Calculated properties

[HISS] ordered Mg0.4Cd0.6S [#166], (11-20)-oriented surface, d_slab = 5.6 Å: calculated direct band gap = 0.849 eV
[HISS] Bi3AsSe2 [C2/c], (010) surface, 20.7 Å film: electronic density of states near the Fermi level (within about 0.2 eV) = 0.415 states/eV per atom